When CaSrGaSi (calcium strontium gallium silicide) [Amm2, No. 38] is calculated with PET-MAD-S 1.6 (machine-learned potential) (remark: without LO-TO splitting), the highest phonon wavenumber at q = 0 (without LO–TO splitting) is 273 cm⁻¹.